DFT results

According to GLLB-SC, CsHgF3 [Pm-3m, cubic] (at the lattice parameters of CsPbF3) has a calculated minimum direct band gap of 3.656 eV.

According to HSEsol, Sb2O3 (antimony trioxide) [Fdd2, orthorhombic] has a calculated minimum direct band gap of 3.759 eV. When Sb2O3 (orthorhombic, Pccn) is measured, the optical gap is 3.3 eV.